Simulation summary

* Ca2YAsSe2 (space group Immm): r²SCAN+rVV10 heat of formation -2.08 eV per atom